Calculated properties

GLLB-SC predicts that Hf2N2Se (space group P-3m1) has a calculated energy gap of 1.6 eV.
MS2 predicts that BaCaNb2O6 (space group P4/mmm) has a calculated energy gap of 0.0 eV.
MS0 gives BiCl5 (space group #194) a calculated energy gap of 1.0 eV.
HSE06 predicts that Ti8PdAuZn2 (space group #139) has a calculated energy gap of 0.0 eV.
r2SCAN gives BeCu2PbS4 (space group #121) a calculated energy gap of 0.0 eV.
HSE06 gives NiPtPd4Au2 (space group #139) a calculated energy gap of 0.0 eV.
LDA gives Mg2CdZnTe4 (space group #5) a calculated energy gap of 1.3 eV.
rSCAN gives Pt2Ag (space group #139) a calculated energy gap of 0.0 eV.